First-principles data

At the r²SCAN+rVV10 level, a strontium metatantalate (100)/AlInP2(100) [zincblende (110)] junction shows a work of separation W_sep of 1.42 J m-2, a shortest nearest-neighbor distance across the interface of 1.84 angstrom and an interfacial dipole of -2.03 eV.
At the r²SCAN+rVV10 level, a zirconium diselenide (0001)/BaTiSi3O9(0001) junction shows a work of separation W_sep of 0.518 J m-2, a shortest nearest-neighbor distance across the interface of 2.00 angstrom and an interfacial dipole of 0.531 eV.
At the r²SCAN+rVV10 level, an ilmenite-type calcium stannate (0001)/hexagonal molybdenum disulfide (0001) junction shows a work of separation W_sep of 0.457 J m-2, a shortest nearest-neighbor distance across the interface of 3.09 angstrom and an interfacial dipole of -0.755 eV.
At the r²SCAN+rVV10 level, Cu(111) on Li3PO4(110) (lithiophosphate structure) (remark: this method failed a lab check: a work of adhesion's change between two substrates) shows a work of separation W_sep of 0.480 J m-2, a W_adh (upper limit 2 × metal surface energy) of 0.484 J m-2 and a θ_c of 138 degrees.
According to r²SCAN+rVV10, a thorium mononitride (100)/BaHfN2(001) junction (remark: this method failed a lab check: work of separation) has a work of separation W_sep of 0.762 J m-2.
According to r²SCAN+rVV10, I41md NbP(101) on P63/mmc Hf2S(10-10) has a work of separation W_sep of 3.46 J m-2, a shortest nearest-neighbor distance across the interface of 2.41 angstrom and a Φ(film) − Φ(substrate) of 0.224 eV.
According to r²SCAN+rVV10, P2/c YTaO4(11-1) on Fm-3m CdO(100) has a work of separation W_sep of 1.20 J m-2, a shortest nearest-neighbor distance across the interface of 2.03 angstrom and an interfacial dipole of 1.75 eV.
At the r²SCAN+rVV10 level, the AgMg(110)–diniobium carbide (01−11) (anti-CdI2 type) interface shows a work of separation W_sep of 2.37 J m-2, a W_adh (upper limit 2 × metal surface energy) of 2.18 J m-2, a θ_c of 0 degrees and an equilibrium interface separation d_eq of 2.25 angstrom.
At the r²SCAN+rVV10 level, a platinum(100)/nickel arsenide (10-11) junction, fit 3 shows a work of separation W_sep of 3.42 J m-2, a shortest nearest-neighbor distance across the interface of 2.39 angstrom and a Φ(film) − Φ(substrate) of 1.15 eV.
According to r²SCAN+rVV10, a NbRh3(100)/Ba3In2O6(001) junction (remark: this method failed a lab check: work of separation) has a work of separation W_sep of 1.84 J m-2.
At the r²SCAN+rVV10 level, F-43m ZnS(110) on F-43m BN(100), fit 2 shows a work of separation W_sep of 1.19 J m-2, a shortest nearest-neighbor distance across the interface of 1.81 angstrom and an interfacial dipole of 0.763 eV.
According to r²SCAN+rVV10, Im-3m Na(110) on P63/mmc NbSe2(0001) has a work of separation W_sep of 1.47 J m-2, a shortest nearest-neighbor distance across the interface of 2.67 angstrom and a Φ(film) − Φ(substrate) of -2.83 eV.
At the r²SCAN+rVV10 level, an iron(100)/cubic cadmium sulfide (100) junction, fit 2 (remark: this method failed a lab check: work of separation) shows a work of separation W_sep of 2.16 J m-2.
At the r²SCAN+rVV10 level, an InSbS3(001)/strontium oxide (100) junction shows a work of separation W_sep of 0.297 J m-2, a shortest nearest-neighbor distance across the interface of 2.99 angstrom and an interfacial dipole of 0.667 eV.
At the r²SCAN+rVV10 level, the gold(111)–magnesium fluoride (110) (rutile type) interface (remark: this method failed a lab check: a work of adhesion's change between two substrates) shows a work of separation W_sep of 0.440 J m-2, a W_adh (upper limit 2 × metal surface energy) of 0.442 J m-2 and a θ_c of 130 degrees.
At the r²SCAN+rVV10 level, a ruthenium(10-10)/titanium carbide (100) junction shows a work of separation W_sep of 3.76 J m-2, a shortest nearest-neighbor distance across the interface of 2.00 angstrom and a Φ(film) − Φ(substrate) of 0.197 eV.
At the r²SCAN+rVV10 level, an AlTi4N3(0001)/Hf5Te4(110) junction shows a work of separation W_sep of 2.54 J m-2, a shortest nearest-neighbor distance across the interface of 2.74 angstrom and a Φ(film) − Φ(substrate) of 1.40 eV.
According to r²SCAN+rVV10, a Nb2Se3(10-1)/sodium fluoride (100) junction (remark: this method failed a lab check: work of separation) has a work of separation W_sep of 0.313 J m-2.
At the r²SCAN+rVV10 level, the indium(101)–Ta-ended Ta2AlC(0001) (211 MAX type) interface shows a work of separation W_sep of 3.13 J m-2, a W_adh (upper limit 2 × metal surface energy) of 1.03 J m-2, a θ_c of 0 degrees and an equilibrium interface separation d_eq of 2.40 angstrom.
According to r²SCAN+rVV10, P6/mmm YbSi2(11-20) on Pm-3m MgAu(111) has a work of separation W_sep of 1.77 J m-2, a shortest nearest-neighbor distance across the interface of 2.41 angstrom and a Φ(film) − Φ(substrate) of -0.355 eV.
According to r²SCAN+rVV10, a dititanium carbide (100)/osmium(10-10) junction has a work of separation W_sep of 4.71 J m-2, a shortest nearest-neighbor distance across the interface of 2.06 angstrom and a Φ(film) − Φ(substrate) of -1.20 eV.
According to r²SCAN+rVV10, a BaCu2O2(001)/barium magnesium fluoride (010) junction has a work of separation W_sep of 0.798 J m-2, a shortest nearest-neighbor distance across the interface of 2.52 angstrom and an interfacial dipole of -0.949 eV.
According to r²SCAN+rVV10, a MgMoN2(0001)/barium aluminate (10-10) junction, fit 2 has a work of separation W_sep of 2.98 J m-2, a shortest nearest-neighbor distance across the interface of 1.84 angstrom and an interfacial dipole of 1.19 eV.
According to r²SCAN+rVV10, a PrMg(110)/platinum silicide (101) junction has a work of separation W_sep of 3.05 J m-2, a shortest nearest-neighbor distance across the interface of 2.64 angstrom and a Φ(film) − Φ(substrate) of -1.67 eV.